## Ru3Ir2NiCu2 [C222]
PBE results
density of states within about 0.2 eV of the Fermi level: 1.186 states/eV per atom

## willemite-II Si3N4 [I-43d]
rev-vdW-DF2 results
remark: doubtful: it includes the strain energy of another functional's geometry
formation energy: -1.13 eV per atom
measured: Si3N4 (β, P63): formation enthalpy = -852 kJ/mol